Crystal, Symmetry, System, Theory, Result
ScCdInO₄, Imma, -, DFT-PBE, longest distance from In to its first shell of neighbours 2.232 Å
Au3In, Pmmn, +1.6% uniaxial strain along [100], DFT-PBEsol, longest distance from In to its first shell of neighbours 2.967 Å; mean transverse strain -0.710 %
In₂NAs, Pmn2₁, biaxially strained by +1.2% in the (001) plane, DFT-PBE, longest distance from In to its first shell of neighbours 2.301 Å; strain normal to the (001) plane -1.101 %
In₂PAs, Pmn2₁, uniaxially strained by +0.5% along [100], DFT-PBE, longest distance from In to its first shell of neighbours 2.669 Å; mean transverse strain -0.141 %
InAlN₂, Pmn2₁, biaxially strained by +1.5% in the (001) plane, DFT-PBE, longest distance from In to its first shell of neighbours 2.216 Å; strain normal to the (001) plane -1.066 %
InGaAl₂S₅O, P1, biaxially strained by -1.5% in the (001) plane, DFT-PBEsol, longest distance from In to its first shell of neighbours 2.610 Å; strain normal to the (001) plane 0.977 %
In₂GaAlO₆, Cm, biaxially strained by +1.5% in the (001) plane, DFT-PBEsol, longest distance from In to its first shell of neighbours 2.291 Å; strain normal to the (001) plane -1.290 %
In₄Al₂P₃Sb₃, Cm, biaxially strained by +1.5% in the (001) plane, DFT-PBEsol, longest distance from In to its first shell of neighbours 2.823 Å; strain normal to the (001) plane -0.983 %